Within HSE03, AgCuBaO2 (C2/c, monoclinic) (remark: doubtful: it includes the strain energy of another functional's geometry) is found to have an energy of mixing from BaAg2O2 and BaCu2O2 in the I41/amd structure of -8.590 meV/atom.
The (010) surface of Ga2PSb (C2/m) (7.3 Å film) was studied in OFR2 (remark: doubtful), where its density of states within about 0.2 eV of the Fermi level equals 0.382 states/eV per atom.